crystal & space group & case & theory & remark & CBM depth below vacuum [eV] \\
\hline
SrCdSbF (100) surface & No. 129 & 6.6 Å slab & PBEsol & - & 3.00 \\
SnGeSe2 & P21/m & sheet, 1 layer & LDA & - & 4.26 \\
In$_{2}$NP (11-20) surface & No. 160 & 5.7 Å slab & r²SCAN & - & 4.54 \\
ordered Sn$_{0.5}$Si$_{0.5}$O$_{2}$ (110) surface & No. 141 & 7.0 Å slab & PBE & - & 6.12 \\
GaAlNP & P3m1 & (11-20) surface, 5.3 Å film & LAK & - & 4.13 \\
Zr$_{2}$Pt$_{2}$SeS$_{7}$ & - & 2D sheet & PBEsol & doubtful & 5.30 \\
ordered Mg$_{0.5}$Cd$_{0.5}$Se (11-20) surface & No. 160 & 8.6 Å slab & PBEsol & - & 4.06 \\
GeBi2Te4 & R3m & sheet, 1 layer & rev-vdW-DF2 & doubtful & 5.04 \\
ordered Cd$_{0.5}$Zn$_{0.5}$S (11-20) surface & No. 160 & 7.9 Å slab & PBEsol & - & 4.05 \\
InAlSb2 & P3m1 & (11-20) surface, 8.9 Å film & revPBE & - & 3.53 \\
WMoSTe$_{3}$ & No. 12 & 2D sheet, number of layers: 1 & LDA & doubtful & 3.64 \\
monoclinic indium orthotantalate (010) surface & - & 11.6 Å slab & PW91 & - & 4.18 \\
wurtzite aluminum monophosphide (10-10) surface & - & 13.4 Å slab & PBEsol & - & 4.04 \\
ordered Mg$_{0.5}$Zn$_{0.5}$O (010) surface & No. 8 & 8.2 Å slab & r²SCAN & - & 3.24 \\
cesium silicofluoride (110) surface & No. 225 & 6.3 Å slab & HSE06@PBE & - & 1.07 \\
GeZrO$_{4}$ (010) surface & No. 65 & 13.4 Å slab & PBEsol & - & 6.16 \\